| compound | space group | case | functional | result | experimental value |
|---|---|---|---|---|---|
| C2 Cr1 V1 | R3̄m | - | r²SCAN | calculated band gap 0.0 eV | - |
| Ba2Sr2Ru2O9 | P321 | - | r²SCAN | ρ 6.07 g/cm^3; decomposition energy (negative if stable) 18 meV atom⁻¹; E_coh 5.36 eV per atom | - |
| Li1 Mn1 O5 V1 | P1̄ | - | GGA-PBEsol | heat of formation -2.1 eV per atom | - |
| Sb4 Si3 Zr4 | P4̄2m | - | a learned potential, which relaxed it where DFT didn't | average atomic volume at the MLIP-relaxed geometry 21.82 A^3/atom; formation energy from geometry optimization with a machine learning interatomic potential alone -0.459 eV per atom; E_hull (ML potential only, no DFT relaxation) 263 meV atom⁻¹ | - |
| tetragonal Co₂NiGa | I4/mmm | - | r²SCAN | volume per atom 11 A^3/atom | - |
| epsilon-TiO | - | double counting: fixed, kelvin: 600 | PBEsol+DMFT at 600 K with a fixed double counting | magnetic-ion PDOS normalized to the total DOS at the poorer DMFT gap edge (0 when the gap is absent or determined by a wide band) 0.0 % | - |
| Ni1 W1 | I4₁/amd | - | r²SCAN | largest local moment 0.52 μB; magnetisation μ_0M 0.41 T; magnitude of the spin polarisation of the Fermi-level density of states 56 %; energy change from FM to the most stable non-FM ordering 26 meV per magnetic atom | - |
| Ba7Mo2Tc4O21 | R-3m | - | r2SCAN+U | heat of formation -2.6 eV per atom | - |
| Mn2 O6 Ru1 Sb1 | P1 | - | r2SCAN+U | heat of formation -1.7 eV per atom | - |
| CaMgMnN2 | P-3m1 | - | r²SCAN | heat of formation -0.9 eV per atom | - |
| NaMnPO4·3H2O | P3 | - | r²SCAN | calculated band gap 3.4 eV | - |
| CsH | P63/mmc | - | r²SCAN | ρ 2.83 g/cm^3; decomposition energy (negative if stable) 42 meV atom⁻¹; E_coh 1.73 eV per atom | CsH (Fm-3m): cohesive energy = 82 kcal/mol; CsH (rock salt, Fm-3m): density = 3.42 g/cm³ (direct determination) |